Calculated properties

r²SCAN predicts that Sc2Pd3In in P-3m1 has a volume-normalised absorption cross-section of a small spherical particle in water over 400–700 nm of 25 μm²/μm³ and a volume-normalised absorption cross-section of a small spherical particle in water over 700–1350 nm of 6.0 μm²/μm³.

r²SCAN gives MgRh3C in Pm-3m a Rh 4d electron count per atom (filled states) of 8.2, an E_F-referenced center of mass of the occupied Rh 4d partial DOS of -2.69 eV, a C 2p electron count per atom (filled states) of 3.2 and an E_F-referenced center of mass of the occupied C 2p partial DOS of -5.91 eV.